Calculated properties

interstitial H near the interface of monoclinic HfO2(001) on amorphous SiO2 (4.7 Å into the monoclinic HfO2 from interface 1, bonded to 1 O at charge +1, bonded to 3 Hf at charge -1) was studied in DFT-HSE06 (remark: one site in one model; shallow levels aren't counted), where its stable charge q for EF at the VBM of monoclinic HfO2 equals 1 e and its most stable charge state with the Fermi level at the conduction-band minimum of monoclinic HfO2 equals -1 e.